Computed values

Within rev-vdW-DF2, CH3C(O)CHC(O)CH2O_ads on copper (111) is found to have a closest O(ads)–Cu(surf) contact of 2.00 Å, a d_max(C-C) within the adsorbate of 1.52 Å and a length of the longest C-O bond within the adsorbed species of 1.44 Å.